Computed values

PBEsol ΔSCF on r2SCAN+rVV10 geometries predicts that a C atom (in C4H11NSi; bonded to 2 H, N and C) of the adsorbed product of the step N-SiH2(NEt2)* + H → N-SiH2(NEtCHMe)* + H2 (earlier: SiH2(NEt2)2 binds at N-H and loses NEt2 as HNEt2) on β-Si$_{3}$N$_{4}$(0001) surface with 6.0 NH$_{2}$ and 6.0 NH groups per nm² (θ = 0.67 nm⁻²) (remark: its lab check passed, but had no case like this; the product may have lower forms) has an E$_{B}$(C 1s) (adsorbate-free surface E$_{vac}$ = 0, calibrated to one experimental line) of 290.06 eV.
PBEsol ΔSCF on r2SCAN+rVV10 geometries predicts that a C atom (bonded to O and 3 C) of gaseous 1-methoxy-2-methyl-2-propanol (Hmmp) (isolated gas-phase molecule) has a binding energy E$_{b}$ of the carbon 1s level with respect to the vacuum level on a scale anchored to one measured peak of 292.18 eV and a ΔBE(C 1s) vs. gas-phase CH$_{4}$ (reference C bonded to 4 H) of 1.34 eV.
PBEsol ΔSCF on r2SCAN+rVV10 geometries gives a C atom (in C9H15Pt; bonded to 3 C and Pt, and to Ru of the surface) of the adsorbed product of the step Pt(MeCp)Me3 → C9H15Pt* + H* (Pt(MeCp)Me3 dissociates at a C-H bond of the ring's methyl) on Ru(0001) with one hcp-bound O atom per four top-layer Ru atoms (2×2 periodicity) (θ = 0.99 nm⁻²) (remark: its lab check passed, but had no case like this; the product may have lower forms) an E$_{B}$(C 1s) (E$_{F}$ = 0, calibrated to one experimental line) of 284.92 eV.
RPBE ΔSCF on r2SCAN+rVV10 geometries gives a C atom (bonded to 3 H and N; C-N 1.45 Å) of gaseous N,N'-dimethyl-2,4-pentanediimine (enamine) (Hnacnac) (isolated gas-phase molecule) a binding energy E$_{b}$ of the carbon 1s level with respect to the vacuum level on a scale anchored to one measured peak of 290.58 eV and a ΔBE(C 1s) vs. gas-phase CH$_{4}$ (reference C bonded to 4 H) of -0.26 eV.
r2SCAN ΔSCF on r2SCAN+rVV10 geometries predicts that a C atom (bonded to 3 H and N; one of 2 alike) of intact adsorbed HNMe2 on bare Mo(110) (coverage 0.89 per nm²) (remark: its lab check passed, but had no case like this) has an E$_{B}$(C 1s) (E$_{F}$ = 0, calibrated to one experimental line) of 285.89 eV.
PBEsol ΔSCF on r2SCAN+rVV10 geometries gives a C atom (in C4H9O; bonded to 2 H and 2 C; one of 2 alike) of reacted butanal (turned into C4H9O (with H from the slab, on Si)) on Si0.5Ge0.5(100)-(2×1), with one H on each dimer atom (coverage 0.82 per nm²) (remark: one random arrangement of the alloy; other products may be lower) an E$_{B}$(C 1s) (adsorbate-free surface E$_{vac}$ = 0, calibrated to one experimental line) of 289.20 eV.
HSE06 ΔSCF on r2SCAN+rVV10 geometries predicts that a C atom (in C2H6Al; bonded to 3 H and Al; one of 2 alike) of reacted AlMe3 (split into C2H6Al (on O) and CH3 (on Si)) on amorphous SiO$_{2}$ surface at a coverage of 4.1 OH per nm² (θ = 0.69 nm⁻²) (remark: its lab check passed, but had no case like this; one small patch, and a learned potential made the glass; the surface is metastable, as it has a lower form; other products may be lower) has an E$_{B}$(C 1s) (adsorbate-free surface E$_{vac}$ = 0, calibrated to one experimental line) of 288.88 eV.
HSE06 ΔSCF on r2SCAN+rVV10 geometries gives a C atom (bonded to 2 H, C and S) of intact adsorbed EtSH on InGaZnO$_{4}$ (amorphous, bare surface) (θ = 0.86 nm⁻²) (remark: its lab check passed, but had no case like this; one small patch, and a learned potential made the glass; at best metastable, as a reacted form is lower) an E$_{B}$(C 1s) (adsorbate-free surface E$_{vac}$ = 0, calibrated to one experimental line) of 291.41 eV.
r2SCAN ΔSCF on r2SCAN+rVV10 geometries predicts that a C atom (in C6H17HfN2O; bonded to 2 H, N and C; one of 2 alike) of the adsorbed product of the step O-Hf(NEtMe)3* + H2O → O-Hf(NEtMe)2(OH)* + HNEtMe (earlier: Hf(NEtMe)4 binds at O-H and loses NEtMe as HNEtMe) on hydroxylated α-Al2O3(0001), with 15.3 bridging OH per nm² (coverage 0.73 per nm²) (remark: its lab check passed, but had no case like this; the product may have lower forms) has an E$_{B}$(C 1s) (adsorbate-free surface E$_{vac}$ = 0, calibrated to one experimental line) of 289.49 eV.
PBEsol ΔSCF on r2SCAN+rVV10 geometries gives a C atom (in C5MoO5; bonded to O and Mo; C-O 1.15 Å, C-Mo 1.97 Å) of the adsorbed product of the step Mo(CO)6 → Mo(CO)5* + CO on hydroxylated m-HfO$_{2}$($\bar{1}$11) with terminal and bridging OH coverages of 2.3 and 2.3 nm⁻² (θ = 0.76 nm⁻²) (remark: its lab check passed, but had no case like this; the product may have lower forms) an E$_{B}$(C 1s) (adsorbate-free surface E$_{vac}$ = 0, calibrated to one experimental line) of 291.51 eV.
PBEsol ΔSCF on r2SCAN+rVV10 geometries predicts that a C atom (in C2CoNO3; bonded to O and Co) of reacted Co(CO)3(NO) (split into C2CoNO3 (on Al and Ru) and CO (on Ru)) on clean RuAl(110) (θ = 1.00 nm⁻²) (remark: its lab check passed, but had no case like this; other products may be lower) has an E$_{B}$(C 1s) (E$_{F}$ = 0, calibrated to one experimental line) of 285.80 eV.
HSE06 ΔSCF on r2SCAN+rVV10 geometries predicts that a C atom (bonded to 3 H and Si; C-Si 1.87 Å) of intact adsorbed SiMe2(NMe2)2 on clean AlN(10$\bar{1}$0) (θ = 1.08 nm⁻²) (remark: its lab check passed, but had no case like this; at best metastable, as a reacted form is lower) has an E$_{B}$(C 1s) (adsorbate-free surface E$_{vac}$ = 0, calibrated to one experimental line) of 290.83 eV.